Computed values

When a (010)-oriented surface of double perovskite Sr2InReO6 (11.5-Å-thick slab) is calculated with MACE-MPA-0 (machine-learned potential), the γ_surf is 1.02 J/m^2.

When an isolated sheet of MgI2 in R-3m, rhombohedral (3 ML) is calculated with optB86b-vdW, the E_vac − E_VBM is 6.53 eV.

When ScZrPtPd in F-43m, cubic is calculated with r2SCAN+SOC, the theoretical band gap is 0.00 eV.

When Ta4CoP in I422, tetragonal is calculated with DFT (PBEsol), the density of states within about 0.4 eV of the Fermi energy is 0.664 states/eV per atom.

When the (0001) surface of BaPb3 in R-3m (22.6 Å film) is calculated with r2SCAN+rVV10 (remark: doubtful: it includes the strain energy of another functional's geometry), the γ_surf is 0.52 J/m^2.

We ran r2SCAN meta-GGA on substitutional Hf on the Cd site in orthorhombic Cd2SnO4 (1 of 8 replaced) and found that its a-axis length is 5.579 angstrom, its b lattice parameter is 10.02 angstrom, its c lattice constant is 3.242 angstrom, its average nearest-neighbor distance at the 6-coordinate dopant site is 2.166 angstrom and its relative change in volume per atom is 2.051 %.

When a neutral Si vacancy (site 5 of 6) in Si2CGe in Pmm2 (48-atom cell) is calculated with r2SCAN meta-GGA, the density of states within about 0.4 eV of the Fermi energy is 0.105 states/eV per atom.

We ran MACE-MPA-0 (machine-learned potential) on ZrNbNO3 in P21 and found that its mean atomic volume is 11.8 Å3/atom.

When the (100) surface of MgZnO2 in P-4m2 (11.3 Å film) is calculated with HSE06 hybrid DFT, the average nearest-neighbor distance ⟨d_NN⟩ is 1.934 angstrom, the film thickness measured between the outermost atomic centers is 9.694 angstrom and the minimum nearest-neighbour distance is 1.860 angstrom.

We ran DFT (PBEsol) on a (10-11) thin film of Ba4Au3 (thickness of about 9 Å, with substitution of the outermost Ba by La) and found that its theoretical band gap is 0.00 eV.

We ran r2SCAN meta-GGA on a (11-20) film of HfN (about 8 Å thick, with Mo for the outermost Hf) and found that its workfunction is 4.17 eV.

We ran DFT (PBEsol) on the (010) surface of Pb4AsI5 in C2/m (8.9 Å film) and found that its γ_surf is 0.23 J/m^2.

When Pd8Al in I4/mmm, tetragonal is calculated with MACE-MPA-0 (machine-learned potential), the stiffness matrix element C44 is 78.48 GPa, the isotropic Poisson ratio (VRH) is 0.363, the polycrystalline P-wave velocity is 4.471 km s⁻¹, the shear sound speed (polycrystalline) is 2.071 km s⁻¹ and the Debye temperature (elastic) is 280.3 K.

When a (10-10)-oriented surface of RuAl6Si2 in P-62m, hexagonal (11.7-Å-thick slab) is calculated with HISS (remark: doubtful: it includes the strain energy of another functional's geometry), the γ_surf is 0.79 J/m^2.

We ran HSE06 hybrid DFT on substitutional Si on the Sb site in PdPt2Sb2 in R-3m, rhombohedral (1 of 14 replaced) and found that its substitution energy is -0.15 eV.

When a (010)-oriented surface of monoclinic double perovskite Sr2ScNbO6 (8.5-Å-thick slab) is calculated with r2SCAN meta-GGA, the γ_surf is 1.33 J/m^2.

When the neutral Br self-interstitial in CsYCdBr6 in P312, trigonal (supercell of 27 atoms) is calculated with HSE06 hybrid DFT, the theoretical largest eigenvalue gap in the neighborhood of the Fermi level is 2.442 eV, the theoretical HOMO-LUMO energy gap ΔE_HL is 1.880 eV, the net μ_spin per cell is 1 μB and the maximum site-projected spin moment is 0.385 μB.

When the neutral Ba self-interstitial in Ba2CdSe2F2 in P-4m2, tetragonal (supercell size: 28 atoms, reference: pure elements) is calculated with DFT (PBEsol), the defect formation energy is 0.22 eV.

We ran HISS on an isolated sheet of MnS2 and found that its E_vac − E_VBM is 6.31 eV.

We ran HSE06 hybrid DFT on the neutral K self-interstitial in cubic K2IrBr6 (supercell size: 36 atoms, reference: pure elements) (remark: doubtful: it includes the strain energy of another functional's geometry) and found that its defect formation energy is -3.37 eV.

When a (010)-oriented surface of Hf3Se in Cmcm, orthorhombic (10.2-Å-thick slab) is calculated with r2SCAN meta-GGA, the γ_surf is 2.06 J/m^2.

When a (100)-oriented surface of Ag2Cu7 in C2/m, monoclinic (20.8-Å-thick slab) is calculated with HSE06 hybrid DFT (remark: doubtful: it includes the strain energy of another functional's geometry), the γ_surf is 1.16 J/m^2.

When ordered Zn0.5Cd0.3Hg0.2Se0.2Te0.8 in Pm, monoclinic is calculated with DFT (PBEsol), the formation energy referenced to the R3m phases of Cd4HgSeTe4 and Zn4HgSeTe4 is 3.087 meV per atom.

We ran r2SCAN+SOC on Mg10NiRh7Bi2 in I4/mmm, tetragonal (two solute atoms near each other) and found that its density of states within about 0.4 eV of the Fermi energy is 0.451 states/eV per atom.